According to transition-state theory with Eckart tunneling on ωB97M-V//ωB97X-D3(BJ), the reaction of TiI4 with CH3SH to form Ti(CH3S)I3 and HI in the gas phase (remark: this method missed its lab check on rates) has a log10 k_HPL at 100 °C (k in cm³/molecule/s) of -24.8, a log10 k_HPL at 200 °C (k in cm³/molecule/s) of -22.4, a log10 k_HPL at 300 °C (k in cm³/molecule/s) of -20.8 and a log10 k_HPL at 400 °C (k in cm³/molecule/s) of -19.7. At the transition-state theory with Eckart tunneling on PBE0-D3(BJ)//ωB97X-D3(BJ) level, the gas-phase protolysis MoO2Cl2 + HBr → MoO2BrCl + HCl (remark: the same calculation in ωB97M-V missed its lab check on rates) shows a log10 k_HPL at 100 °C (k in cm³/molecule/s) of -19.5, a log10 k_HPL at 200 °C (k in cm³/molecule/s) of -18.2, a log10 k_HPL at 300 °C (k in cm³/molecule/s) of -17.3 and a log10 k_HPL at 400 °C (k in cm³/molecule/s) of -16.7.